Calculated properties

## C$_{13}$H$_{14}$ClN [P2$_1$, no. 4]
r²SCAN+rVV10 results
electron mass (along b): 3.3 m_e
electron mass (along a): 3.5 m_e
electron mass (normal to the ab plane): 17 m_e

## K2Sc2USe6 [C2/m]
r²SCAN+rVV10 results
electron mass (along a): 9.4 m_e
electron mass (along b): 11 m_e

## BiMnCl$_6$ [C2, no. 5]
r²SCAN+U+rVV10 results
electron mass (along [101]): 2.4 m_e
electron mass (along b): 4.2 m_e
electron mass (at 3° from [10−1]): 5.6 m_e

## Rb$_3$TcH$_8$ [I$\bar{4}$2m, no. 121]
DFT (r2SCAN) results
electron mass (in the ab plane): 2.5 m_e
electron mass (along c): 1.0 m_e

## BiMnFeAmO6 [P21]
r²SCAN+U results
electron mass (along b): 1.2 m_e
electron mass (at 24° from the normal to the bc plane): 1.2 m_e
electron mass (at 12° from [101]): 2.8 m_e

## C$_{11}$H$_{13}$ClN$_2$O$_5$S [P$\bar{1}$, no. 2]
r²SCAN+rVV10 results
electron mass (at 3° from a): 6.0 m_e
electron mass (at 10° from the normal to the ac plane): 34 m_e

## PbMgHg$_2$F$_8$ [P2/m, no. 10]
DFT (r2SCAN) results
electron mass (along a): 1.0 m_e
electron mass (along b): 1.1 m_e
electron mass (normal to the ab plane): 15 m_e

## CsCePo2 [R-3m]
r²SCAN+rVV10 results
electron mass (in the ab plane): 14 m_e

## Ba2Sr2As2O [I4/mmm]
r²SCAN+rVV10 results
electron mass (in the ab plane): 0.20 m_e
electron mass (along c): 1.0 m_e

## RbPrIn$_2$Br$_6$ [R3, no. 146]
r²SCAN+rVV10 results
electron mass (in the ab plane): 2.1 m_e
electron mass (along c): 2.0 m_e

## Cs$_8$In$_2$O$_7$ [P2$_1$/c, no. 14]
r²SCAN+rVV10 results
electron mass (at 2° from a): 0.41 m_e
electron mass (across that direction): 0.38 m_e

## Fr2MoOCl5 [I4mm]
r²SCAN+U+rVV10 results
electron mass (in the ab plane): 20 m_e
electron mass (along c): 8.9 m_e

## Y$_2$GeCl$_2$ [R$\bar{3}$m, no. 166]
r²SCAN+rVV10 results
electron mass (in the ab plane): 0.25 m_e
electron mass (along c): 4.8 m_e

## LiBH$_4$·H$_2$O [P2$_1$/c, no. 14]
r²SCAN+rVV10 results
electron mass (at 11° from c): 0.61 m_e
electron mass (at 11° from the normal to the bc plane): 0.67 m_e
electron mass (along b): 0.71 m_e

## Cu$_2$UO$_2$(AsO$_4$)$_2$ [C2/m, no. 12]
DFT (r2SCAN) results
electron mass (along b): 2.1 m_e
electron mass (along c): 5.5 m_e

## Bi3O5 [P-1]
DFT (r2SCAN) results
electron mass (at 6° from c): 0.62 m_e
electron mass (at 12° from the normal to the ac plane): 2.0 m_e
electron mass (at 11° from a): 8.3 m_e

## Ba4VN4 [P-1]
DFT (r2SCAN) results
electron mass (at 13° from b): 0.50 m_e
electron mass (at 13° from [1−11]): 0.97 m_e
electron mass (at 19° from [10−1]): 1.3 m_e

## RbTlGeS$_3$ [C2/m, no. 12]
r²SCAN+rVV10 results
electron mass (along b): 0.79 m_e
electron mass (at 17° from a): 0.93 m_e
electron mass (at 17° from the normal to the ab plane): 2.4 m_e

## C$_5$H$_5$F$_5$O$_2$Zn [P$\bar{1}$, no. 2]
r²SCAN+rVV10 results
electron mass (at 3° from a): 20 m_e
electron mass (at 11° from b): 30 m_e

## Tl2MnAcCl8 [P-1]
r²SCAN+U+rVV10 results
electron mass (along a): 3.8 m_e
electron mass (at 2° from [01−1]): 8.9 m_e

## Na$_4$LiOsO$_6$ [C2/m, no. 12]
DFT (r2SCAN) results
electron mass (at 20° from a): 2.7 m_e
electron mass (at 20° from the normal to the ab plane): 5.8 m_e
electron mass (along b): 35 m_e

## zirconium dioxide (ZrO$_2$) [C2/m, no. 12]
DFT (r2SCAN) results
electron mass (at 4° from [101]): 0.99 m_e
electron mass (along b): 2.0 m_e
electron mass (along [10−1]): 2.2 m_e

## K$_4$HfSe$_4$ [P4$_2$/nmc, no. 137]
r²SCAN+rVV10 results
electron mass (in the ab plane): 0.56 m_e
electron mass (along c): 0.86 m_e

## NpH$_2$Br$_8$ [C2/m, no. 12]
r²SCAN+rVV10 results
electron mass (along a): 2.6 m_e
electron mass (along b): 7.1 m_e

## C4H4CdN10 [Pbcn]
r²SCAN+rVV10 results
electron mass (along c): 3.0 m_e
electron mass (along a): 4.3 m_e
electron mass (along b): 8.4 m_e

## beta-boron trioxide [Cmc2$_1$, no. 36]
DFT (r2SCAN) results
electron mass (along c): 0.49 m_e
electron mass (along b): 0.60 m_e
electron mass (along a): 0.92 m_e

## Br4 Cs2 I2 Ti1 [#139]
r²SCAN+rVV10 results
electron mass (in the ab plane): 3.4 m_e
electron mass (along c): 1.7 m_e

## C8H14AgNO5S [P-1]
r²SCAN+rVV10 results
electron mass (at 18° from [111]): 4.6 m_e
electron mass (at 15° from [10−1]): 7.6 m_e
electron mass (at 24° from the normal to the ac plane): 16 m_e

## RbTlPuCl$_6$ [P$\bar{3}$1c, no. 163]
r²SCAN+rVV10 results
electron mass (along c): 46 m_e

## Sr$_4$SnTe$_5$ [I4/mmm, no. 139]
r²SCAN+rVV10 results
electron mass (in the ab plane): 0.14 m_e

## lithium hydroxychloride (Li$_2$(OH)Cl) [Pnma, no. 62]
DFT (r2SCAN) results
electron mass (along c): 0.58 m_e
electron mass (along b): 0.59 m_e
electron mass (along a): 0.60 m_e

## Na3In(PO4)2 [C2/m]
DFT (r2SCAN) results
electron mass (along b): 0.46 m_e
electron mass (at 7° from a): 0.54 m_e
electron mass (at 7° from the normal to the ab plane): 0.65 m_e